DFT results

* amorphous SiO2 with 4.1 OH per nm², reaction [C8H11O2Si]* + Ru(tmm)(CO)3 → [C8H11O2Si]Ru(tmm)(CO)2* + CO (Ru(tmm)(CO)3 = tricarbonyl(trimethylenemethane)ruthenium) at a full inhibitor layer of trimethoxy(phenyl)silane (bound by SiPh(OMe)3 + H* → SiC8H11O2* + CH4O; 2.1 per nm²), less one molecule per cell,, 1.45 nm² cell, gas at 10 Pa: transition-state theory on HSE06-D3(BJ)//r²SCAN+rVV10 (remark: not checked against measurements; an unconfirmed saddle; one patch of a glass that a learned potential made; the reference layer relaxed to a lower form; the separated products may be too high; the slab has a lower form; with estimated vibrations) log10(net TOF / s⁻¹) at 150 °C, without competing reactions -21.6, log10(net TOF / s⁻¹) at 250 °C, without competing reactions -17.8, log10(net TOF / s⁻¹) at 350 °C, without competing reactions -15.2